Simulation summary

## Sn4GeTe5 [I4]
SOGGA11 results
remark: doubtful: it includes the strain energy of another functional's geometry
E_form: -0.32 eV/atom

## TaSi [I4_1md]
DFT-PBEsol results
lowest zone-centre optic mode frequency (negative when imaginary): 104.7 cm-1